When the Mg–Al complex (Mg_In–Al_In) in c-indium oxide is calculated with HSE06, the net spin moment (charge 0) is 1 μB and the net spin moment (charge -1) is 0 μB.